DFT results

compound, space group, theory, result
InAgLa2S5, No. 36, DFT (r2SCAN), zz component of the Ag electric-field-gradient tensor in its principal axis system -3.94 ×10²¹ V/m²; EFG asymmetry parameter η at the Ag site 0.76; zz component of the In electric-field-gradient tensor in its principal axis system 3.59 ×10²¹ V/m²; EFG asymmetry parameter η at the In site 0.17; magnitude of CQ(In) 66.9 MHz; highest NQR transition frequency for In 11.1 MHz
YGeCl5, No. 15, r²SCAN+rVV10, average Bader charge of Y 2.19 e; average Bader charge of Ge 1.20 e; average Bader charge of Cl -0.68 e
AgTa2Te4, Pm, r²SCAN+rVV10, stiffness matrix element C11 137 GPa; stiffness matrix element C12 29.8 GPa; stiffness matrix element C13 38.3 GPa; stiffness matrix element C22 91.0 GPa; stiffness matrix element C23 47.8 GPa; stiffness matrix element C33 85.7 GPa
Ir2MnW, No. 123, DFT (r2SCAN), net spin moment 0.39 μB per atom
TaPdAcO6, No. 163, DFT (r2SCAN), convex hull distance ΔE_hull 25 meV per atom; atomisation energy per atom 6.10 eV/atom; crystallographic density Dx 7.82 g/cc; spin-orbit-corrected formation energy per atom -2.479 eV/atom
ZnIrGe, No. 129, DFT (r2SCAN), elastic shear modulus 67.3 GPa; Young modulus 176 GPa; ν 0.31; crystallographic density Dx 11.5 g/cc; B 152 GPa; universal anisotropic index 0.32
Pt2Ni4Co3, No. 12, DFT (r2SCAN), g(EF) 0.86 per eV per atom
ZnPd2Y8, No. 12, DFT (r2SCAN), g(EF) 0.99 per eV per atom